Simulation summary

Calculations on hexagonal ScTa3S6 (P6322, No. 182) (temperature: 300) with Boltzmann equation in r2SCAN yield a r2SCAN direction-averaged lattice thermal conductivity κL at room temperature of 22.1 W/m-K, a lattice contribution to the thermal conductivity along the least conducting axis at room temperature, calculated by solving the BTE with the r²SCAN functional of 8.43 W/m-K, a lattice thermal conductivity anisotropy ratio κ_max/κ_min at room temperature (BTE, r2SCAN) of 3.43, an average frequency-normalised phonon linewidth at room temperature (Boltzmann transport, r2SCAN) of 0.40 % and a wave-like tunneling fraction of the lattice thermal conductivity at room temperature from the Boltzmann transport equation with r2SCAN of 0.61 %.
Calculations on Rb4Hf4Ge3O16 (R3m) with r2SCANh (remark: without LO-TO splitting) yield a highest optical phonon frequency at Γ of 856 cm⁻¹.
With HSE06+D3, we obtain for tetragonal Li2HgGeTe4 (I-42m, No. 121) a calculated direct band gap of 1.35 eV and a ρ of 5.75 g/cm3.
With HSE06, we obtain for orthorhombic Ag3SbSe4 (Pmn21, No. 31) a calculated E_gap of 0.7 eV.